Computed values

When Ru5TaSc4 in P4/mmm is calculated with r²SCAN+rVV10, the bulk elastic modulus is 177 GPa.